[DFT-r2SCAN] AgLiO8Re2 [I-4, no. 82], (103) face (remark: perhaps lowered by a distortion): surface energy = 0.22 J/m²
[DFT (LDA)] cubic NiP2, (100) face, spin-unpolarized: surface energy = 1.37 J/m²
[DFT-r2SCAN] Be12Mo [I4/mmm, no. 139], (210) face: surface energy = 2.59 J/m²
[r2SCAN+rVV10] chalcopyrite CuGaSe2 [I-42d, no. 122], (111) face (remark: may be polar): surface energy = 0.73 J/m²
[r2SCAN+rVV10] UO2(SO4) [P21/c], (010) surface: surface energy = 0.48 J/m²
[DFT-r2SCAN] Ga3NO3 [R-3m, no. 166], (02-21) face (remark: may be polar): surface energy = 1.92 J/m²
[DFT-r2SCAN] Pt2ReW [Pmm2, no. 25], (011) face: surface energy = 2.97 J/m²
[DFT-r2SCAN] Cu2NiSi [P-3m1, no. 164], (10-12) face, spin-unpolarized (remark: perhaps lowered by a distortion): surface energy = 1.00 J/m²
[r2SCAN+rVV10] Sc5Se5S3 [P21], (001) surface: surface energy = 0.45 J/m²
[DFT-r2SCAN] BaLiO6OsSr [F-43m, no. 216], (110) face: surface energy = 0.69 J/m²
[r2SCAN+rVV10] AuBaBi [P6_3/mmc, no. 194], (10-12) face: surface energy = 0.67 J/m²
[r2SCAN+rVV10] Nb2S4SeSn [P-1, no. 2], (001) face: surface energy = 0.20 J/m²
[r2SCAN+rVV10] Hg3CdSe4 [Pmn21], (210) surface: surface energy = 0.30 J/m²
[DFT-r2SCAN] AlC2Pa [P3m1, no. 156], (11-20) face: surface energy = 1.53 J/m²
[DFT-r2SCAN] N5O2Zr5 [C2/m, no. 12], (20-3) face: surface energy = 1.56 J/m²
[DFT-r2SCAN] ThZrO4 [P21], (111) surface: surface energy = 1.12 J/m²
[r2SCAN+rVV10] In4Se5S [C2/m], (201) surface: surface energy = 0.30 J/m²
[DFT-r2SCAN] Co3N4Si [Pmn2_1, no. 31], (110) face: surface energy = 1.32 J/m²
[DFT-r2SCAN] Ho3Pt [Pnma], (031) surface: surface energy = 1.11 J/m²
[DFT-r2SCAN] NaCu4Zn5Sn2 [P4/mbm], (102) surface: surface energy = 0.81 J/m²
[DFT-r2SCAN] Y3InN [Pm-3m], (211) surface: surface energy = 1.44 J/m²
[DFT-r2SCAN] GaNb3Si5 [P3_121, no. 152], (30-31) face: surface energy = 1.99 J/m²
[DFT-r2SCAN] ScCo2Sb [Fm-3m], (331) surface: surface energy = 1.77 J/m²
[DFT-r2SCAN] Bi3Ca2F20K3Sr2 [Amm2, no. 38], (115) face: surface energy = 0.34 J/m²